Crystal & Symmetry & System & experiment & Method & Remark & Result \\
\hline
SrLuAgS3 & Cmcm & - & - & r²SCAN & - & formation energy from the elements -1.8 eV per atom \\
trigonal Ge$_2$SSe$_2$Te & #156 & - & - & r2SCAN+rVV10 & - & mean atomic volume 23 Å³/atom \\
gamma-InSe & - & - & band gap = 1.32 eV (rhombohedral, indirect) & revM06 & - & calculated E$_g$ 2.5 eV \\
orthorhombic BeCd$_3$Se$_2$Te$_2$ & #35 & - & - & PET-OMat-S (machine-learned potential) & - & B$_0$ 44 GPa \\
monoclinic Ca$_2$Pb$_3$O$_8$ & #12 & under an applied pressure of 5 GPa & - & vdW-DF3-opt2 & - & mean atomic volume 15 Å³/atom \\
tetragonal CaMgBiH & #129 & - & - & PET-OMAD-S (machine-learned potential) & - & lowest optical phonon frequency at Γ (imaginary shown as negative) 64.34 1/cm \\
orthorhombic ordered BaS$_{0.25}$Se$_{0.75}$ & #65 & -2.4% biaxial strain parallel to (100) & - & r²SCAN & - & mean atomic volume 35 Å³/atom \\
rhombohedral MgY$_2$Te$_4$ & #166 & - & - & LDA & - & B$_0$ 37 GPa \\
Au2ZnGeS4 & I-4 & - & - & PBEsol & - & Γ-point frequency of the computational cell's topmost phonon branch 347.9 1/cm \\
tetragonal Si$_2$CGe & #115 & uniaxial [100] strain of -1% & - & r²SCAN & - & density of states within about 0.2 eV of the Fermi energy 0.047 states/eV per atom; E$_{strained}$ − E$_{unstrained}$ 1.105 meV per atom; σ$_{uniaxial}$ (tensile > 0) -2.163 GPa \\
tetragonal ordered Ga$_{0.2}$Al$_{0.8}$P & #82 & -1.6% biaxial strain parallel to (001) & - & GFN1-xTB (tight binding) & - & mean atomic volume 21 Å³/atom \\
tetragonal WMn$_2$Pt & #123 & uniaxial [110] strain of +1.6% & - & HSE06 & - & calculated E$_g$ 0.0 eV \\
orthorhombic Cd$_3$ZnTe$_3$S & #25 & - & - & HSE06 & without LO-TO splitting & maximum zone-center phonon frequency (no LO-TO splitting) 255 1/cm \\
monoclinic BaCa$_3$MgTe$_5$ & #8 & - & - & rev-vdW-DF2 & doubtful: it includes the strain energy of another functional's geometry & formation energy from the elements -1.5 eV per atom \\
trigonal SrScZn$_2$Ga$_2$ & #164 & at the lattice parameters of SrYZn$_2$Ga$_2$ & - & PBEsol & - & ρ$_{ab}$ (phonon-limited, 300 K) 22.43 μΩ cm; ρ$_c$ (phonon-limited, 300 K) 44.79 μΩ cm; electron-phonon coupling parameter 0.342; mean free path l$_e$ of conduction electrons at room temperature 7.530 nm \\
Au3Cu & Pm-3m & -2% biaxial strain in the (110) plane & - & r²SCAN & - & ρ$_{calc}$ 17.01 g/cm³; average nearest-neighbor distance 2.779 Å; minimum first-shell coordination distance d$_{min}$ of Au 2.779 Å; maximum first-shell Au–neighbour separation r$_{max}$ 2.924 Å; strain along the (110) plane normal 3.081 % \\
orthorhombic YTeO & #64 & - & - & PBEsol & without LO-TO splitting & maximum zone-center phonon frequency (no LO-TO splitting) 472 1/cm \\
tetragonal NiAuSn & #139 & +1.5% uniaxial deformation along [100], cell otherwise fixed & - & HSE06 & - & calculated E$_g$ 0.0 eV \\
monoclinic ordered Sn$_{0.125}$Si$_{0.875}$ & #8 & -0.8% biaxial strain parallel to (001) & - & PET-OMat-S (machine-learned potential) & - & mean atomic volume 22 Å³/atom \\
tetragonal NiRhCo$_8$ & #83 & - & - & r2SCAN+rVV10 & - & formation energy from the elements 0.0 eV per atom \\
tetragonal GdIr$_2$Ga$_2$ & #139 & - & - & PET-OMat-S (machine-learned potential) & - & lowest optical phonon frequency at Γ (imaginary shown as negative) 66.83 1/cm \\
rock-salt NaBr & Fm-3m & +2% uniaxial strain along [110] & unstrained NaBr (Fm-3m): band gap = 7.7 eV (single crystal) & r²SCAN & - & calculated E$_g$ 4.9 eV \\
orthorhombic La$_2$PdSi$_3$ & #25 & - & - & HSE06 & - & mean atomic volume 22 Å³/atom \\
monoclinic WMo$_2$STe$_3$Se$_2$ & #8 & - & - & r2SCAN+rVV10 & - & average distance between Se and its 3 nearest neighbours 2.532 Å; average distance between Te and its 3 nearest neighbours 2.719 Å \\
monoclinic Sc$_4$TiVNi$_6$ & #12 & - & - & r²SCAN & without LO-TO splitting & maximum zone-center phonon frequency (no LO-TO splitting) 282 1/cm \\
orthorhombic Ti$_3$HfC$_3$N & #38 & - & - & AM05 & - & mean atomic volume 10 Å³/atom \\
Pb3GeSn2 & P3m1 & - & - & HSE06 & - & formation energy from the elements 0.2 eV per atom \\
triclinic Sr$_3$CaRuN$_4$ & #1 & - & - & r2SCAN+SOC & doubtful: it includes the strain energy of another functional's geometry & formation energy from the elements -0.6 eV per atom \\
trigonal NbW$_3$Se$_7$Te & #156 & - & - & PBEsol+DMFT & - & largest lasting magnetic moment of any d shell in the paramagnetic regime 0.221 Bohr magnetons; maximum instantaneous local moment of a d shell 1.711 Bohr magnetons; quasiparticle mass enhancement 1.129 \\
orthorhombic FrAuSe & #63 & at the lattice parameters of FrAuS & - & HSE06 & - & calculated smallest direct gap 2.183 eV \\
Al4P3As & R-3m & - & - & PBEsol & - & stiffness matrix element C33 156.8 GPa; stiffness matrix element C44 61.30 GPa; polycrystalline Poisson's ratio ν (Hill average) 0.278; aggregate compressional wave velocity V$_P$ 7.058 km s⁻¹; speed of sound (shear waves, polycrystal) 3.913 km s⁻¹; Debye characteristic temperature from elastic data 510.0 K \\
BePbZnCdS4 & I-4 & - & - & SCAN & - & electron band mass 0.51 m0 \\